Computed values

MgSn2Sb2(100) slab (space group Cmc2_1), 9.5 Å thick by DFT (r2SCAN) => density of states within about 0.2 eV of the Fermi level 0.199 states/eV per atom
La2AgBi (space group P4/mmm), neutral Ag-on-La antisite, 32-atom cell, from the pure elements by MS0 (remark: doubtful: it includes the strain energy of another functional's geometry) => defect formation energy 1.34 eV